Computed values

At the LDA level, the (110) surface of Co (Fm-3m) (8.6 Å film) shows a magnetic moment of 1.65 μ_B/atom. At the GGA-PBEsol level, a (110)-oriented surface of PdPt2Ni (Pmmm) (8.9 Å film) shows a magnetic moment of 0.42 μ_B/atom. At the GGA-PBE level, a (010)-oriented surface of VGeSn (Fdd2) (11.2 Å film) shows a magnetic moment of 0.23 μ_B/atom. At the GGA-PBEsol level, a (001)-oriented surface of CoPd (C2/m) (8.7 Å film) shows a magnetic moment of 1.15 μ_B/atom. At the GGA-PBEsol level, a (110)-oriented surface of MoFePt2 (P4/mmm) (7.7 Å film) shows a magnetic moment of 0.79 μ_B/atom. According to WC, a (100) film of TiSi (about 7 Å thick, with V for the outermost Ti) has a magnetic moment of 0.05 μ_B/atom. According to WC, a (11-20)-oriented surface of RhCo (P-6m2) (8.0 Å film) has a magnetic moment of 1.31 μ_B/atom. According to rev-vdW-DF2, CoNiBr4 (P2/m) has a magnetic moment of 0.81 μ_B/atom.